Computed values

At the r2SCAN+rVV10 level, orthorhombic AuClF3P in Pnma shows a field gradient Vzz (P) of -12.4 ×10²¹ V/m², a field gradient's asymmetry (P) of 0.01, a field gradient Vzz (Cl) of 15.7 ×10²¹ V/m², a field gradient's asymmetry (Cl) of 0.02, a quadrupole coupling size (Cl) of 31.1 MHz and a highest NQR line (Cl) of 15.5 MHz. According to r²SCAN, tetragonal Li2NaO4Ta in I-42m has a field gradient Vzz (O) of -0.36 ×10²¹ V/m², a field gradient's asymmetry (O) of 0.62, a quadrupole coupling size (O) of 0.221 MHz and a highest NQR line (O) of 0.062 MHz.